[r²SCAN] trigonal Zr5HfC3N3 (#156): volume = 12.5 A^3/atom
[PET-OMat-S (machine-learned potential)] rhombohedral GaCuNiSr (#160): volume = 20.4 A^3/atom